Calculated properties

- hydroxylated monoclinic ZrO<sub>2</sub> (001) surface with 7.5 bridging OH/nm², after uptake of 5.6 HF/nm², 1.07 nm² supercell: r²SCAN+rVV10 (remark: a lower structure may exist; a rebuilt layer, which a real surface needn't reach; from a provisional projection) mean ICOHP of the intact back bonds to Zr before the modification (surface O bonded to 1 H of the added atoms) -5.75 eV, mean ICOHP of the intact back bonds to Zr after the modification (surface O bonded to 1 H of the added atoms) -3.69 eV